DFT results

Task: estimate the RPBE result for RuO₂ in P4₂/mnm (rutile-type structure, in shear on (110) along [001], other stresses relaxed) (remark: past the first instability in r2SCAN).
Answer: shear stress (true) at 25.2% applied shear strain 23.7 GPa

Task: estimate the r²SCAN result for Ni in Fm3̄m (in shear on (110) along [001], other stresses relaxed) (remark: past the first instability in PBEsol).
Answer: shear stress (true) at 17.5% applied shear strain 22.7 GPa, shear stress (true) at 21% applied shear strain 25.8 GPa, shear stress (true) at 24.5% applied shear strain 28.2 GPa, shear stress (true) at 28% applied shear strain 29.9 GPa, shear stress (true) at 31.5% applied shear strain 30.8 GPa and shear stress (true) at 33.2% applied shear strain 30.5 GPa

Q: What does RPBE give for Ag₃Sn in Pmmn (D0a structure, axes b < c < a, in shear on (010) along [001], other stresses relaxed)?
A: The shear stress (true) at 12.2% applied shear strain is 1.64 GPa and the shear stress (true) at 14% applied shear strain is 1.46 GPa.

Task: estimate the RPBE result for Ti₂AlN in P6₃/mmc (MAX-phase structure, in shear on (10-10) along [-12-10], other stresses relaxed).
Answer: shear stress (true) at 21% applied shear strain 19.0 GPa, shear stress (true) at 24.5% applied shear strain 19.9 GPa, shear stress (true) at 26.2% applied shear strain 19.9 GPa and shear stress (true) at 28% applied shear strain 16.5 GPa

Q: What does r²SCAN give for Ni₂Al₃ in P3̄m1 (D513 structure, in shear on (0001) along [-12-10], other stresses relaxed) (remark: the indices depend on the axes' setting, which may be turned 180° about c from the usual one)?
A: The shear stress (true) at 1.4% applied shear strain is 1.45 GPa, the shear stress (true) at 3.5% applied shear strain is 3.58 GPa, the shear stress (true) at 7% applied shear strain is 6.99 GPa, the shear stress (true) at 10.5% applied shear strain is 10.2 GPa, the shear stress (true) at 14% applied shear strain is 13.1 GPa and the shear stress (true) at 17.5% applied shear strain is 15.3 GPa.

Task: estimate the optB88-vdW result for MoS₂ in P6₃/mmc (2H polytype, in shear on (10-10) along [-12-10], other stresses relaxed) (remark: past the first instability in r2SCAN+rVV10).
Answer: shear stress (true) at 17.5% applied shear strain 9.82 GPa, shear stress (true) at 19.2% applied shear strain 10.0 GPa, shear stress (true) at 21% applied shear strain 10.1 GPa and shear stress (true) at 24.5% applied shear strain 9.85 GPa

Q: What does r²SCAN give for AlAs in F4̄3m (in shear on (110) along [1-10], other stresses relaxed)?
A: The shear stress (true) at 1.4% applied shear strain is 0.43 GPa, the shear stress (true) at 3.5% applied shear strain is 1.07 GPa, the shear stress (true) at 7% applied shear strain is 2.10 GPa, the shear stress (true) at 10.5% applied shear strain is 3.06 GPa, the shear stress (true) at 14% applied shear strain is 3.94 GPa and the shear stress (true) at 17.5% applied shear strain is 4.72 GPa.

Q: What does PBEsol give for RhSi in P2₁3 (B20 structure, in shear on (001) along [110], other stresses relaxed)?
A: The shear stress (true) at 1.4% applied shear strain is 1.43 GPa, the shear stress (true) at 3.5% applied shear strain is 3.57 GPa, the shear stress (true) at 7% applied shear strain is 6.97 GPa, the shear stress (true) at 10.5% applied shear strain is 10.1 GPa, the shear stress (true) at 14% applied shear strain is 12.7 GPa and the shear stress (true) at 17.5% applied shear strain is 14.7 GPa.

Q: What does PBEsol give for an ordered alloy with titanium at a site fraction x = 1/16 on the germanium sublattice of Ge in Fd3̄m (neutral Ge15Ti cell of symmetry F-43m, in shear on (111) along [11-2], other stresses relaxed)?
A: The shear stress (true) at 12.2% applied shear strain is 2.64 GPa.

Q: What does r²SCAN give for ZrAl₃ in I4/mmm (D023 structure, in shear on (001) along [010], other stresses relaxed)?
A: The shear stress (true) at 21% applied shear strain is 14.2 GPa, the shear stress (true) at 23.4% applied shear strain is 14.9 GPa, the shear stress (true) at 24.5% applied shear strain is 14.9 GPa and the shear stress (true) at 24.9% applied shear strain is 14.9 GPa.

Q: What does r²SCAN give for NbN in Fm3̄m (under a constant hydrostatic tension of 2 GPa, in shear on (110) along [1-10], other stresses relaxed, stress and strain counted from the hydrostatic state) (remark: in r2SCAN the structure is unstable, or nearly so, even before it's strained)?
A: The shear stress (true) at 21% applied shear strain is 23.9 GPa.

Q: What does RPBE give for Si₂N₂O in Cmc2₁ (sinoite structure, axes c < b < a, in shear on (100) along [001], other stresses relaxed)?
A: The shear stress (true) at 21% applied shear strain is 12.7 GPa, the shear stress (true) at 24.5% applied shear strain is 14.7 GPa, the shear stress (true) at 28% applied shear strain is 16.5 GPa, the shear stress (true) at 31.5% applied shear strain is 17.6 GPa, the shear stress (true) at 32.4% applied shear strain is 17.7 GPa and the shear stress (true) at 33.2% applied shear strain is 17.6 GPa.